Task: estimate the vdW-DF2 result for LiFeP (P4/nmm, #129).
Answer: density of states within about 0.2 eV of the Fermi energy 0.580 states/eV per atom

Task: estimate the GGA-PBEsol result for CoNiSi (F-43m) (on the lattice of PtNiSi).
Answer: density of states within about 0.2 eV of the Fermi energy 1.797 states/eV per atom, average vF 1.755 10⁵ m/s, electron spin polarization in an energy window around EF -71.75 % and max. atomic spin moment ms 1.627 μ_B

Q: What does GGA-PBEsol give for Fe2Co3Pt3 (P4mm, #99)?
A: The density of states within about 0.2 eV of the Fermi energy is 0.778 states/eV per atom, the electron spin polarization in an energy window around EF is -43.55 % and the max. atomic spin moment ms is 2.913 μ_B.

Q: What does r²SCAN give for NiTeSe (P3m1, #156) (+2% strain applied along the [0001] axis)?
A: The density of states within about 0.2 eV of the Fermi energy is 0.434 states/eV per atom and the average vF is 5.512 10⁵ m/s.

Task: estimate the r²SCAN result for HfZr2TiSi4 (Pm, #6) (+3% (001) biaxial strain).
Answer: density of states within about 0.2 eV of the Fermi energy 0.260 states/eV per atom

Q: What does revPBE give for ZrTi2PdSi4 (Pm, #6) (+1.5% (010) biaxial strain)?
A: The density of states within about 0.2 eV of the Fermi energy is 0.659 states/eV per atom.

Q: What does GGA-PBEsol give for MnCoNi (P3m1, #156) (-1.5% (0001) biaxial strain)?
A: The density of states within about 0.2 eV of the Fermi energy is 1.636 states/eV per atom, the average vF is 2.562 10⁵ m/s, the electron spin polarization in an energy window around EF is 1.84 %, the max. atomic spin moment ms is 0.354 μ_B, the elastic strain energy is 8.477 meV per atom and the average in-plane stress (σxx + σyy)/2 (tensile > 0) is -9.049 GPa.

Q: What does GGA-PBE give for BaSrMgReO6 (F-43m, #216)?
A: The density of states within about 0.2 eV of the Fermi energy is 0.391 states/eV per atom, the electron spin polarization in an energy window around EF is 77.88 % and the max. atomic spin moment ms is 0.726 μ_B.

Q: What does DFT-LDA give for Hf2SeTe3 (P3m1, #156)?
A: The density of states within about 0.2 eV of the Fermi energy is 0.265 states/eV per atom.

Q: What does GGA-PBE give for LaRh3Ga2 (P6/mmm, #191) (remark: doubtful: the k-mesh, or the interpolation on it, may be too coarse)?
A: The density of states within about 0.2 eV of the Fermi energy is 0.595 states/eV per atom.

Q: What does GGA-PBE give for Zr2TiS6 (P-3m1, #164)?
A: The density of states within about 0.2 eV of the Fermi energy is 0.347 states/eV per atom.

Q: What does AM05 give for TiMo2Si6 (C222, #21)?
A: The density of states within about 0.2 eV of the Fermi energy is 0.391 states/eV per atom.

Task: estimate the GGA-PBEsol result for MgTl2C2 (P-3m1, #164).
Answer: density of states within about 0.2 eV of the Fermi energy 0.375 states/eV per atom

Task: estimate the PBE+D3(BJ) result for Si2CGe (P3m1, #156).
Answer: density of states within about 0.2 eV of the Fermi energy 0.174 states/eV per atom

Task: estimate the GGA-PBEsol result for Sr2CdInBi4 (I-4m2).
Answer: density of states within about 0.2 eV of the Fermi energy 0.291 states/eV per atom

Q: What does LDA (VWN) give for AgCuPdSn (F-43m, #216) (lattice parameters set to AgCuNiSn values)?
A: The density of states within about 0.2 eV of the Fermi energy is 0.297 states/eV per atom and the average vF is 11.04 10⁵ m/s.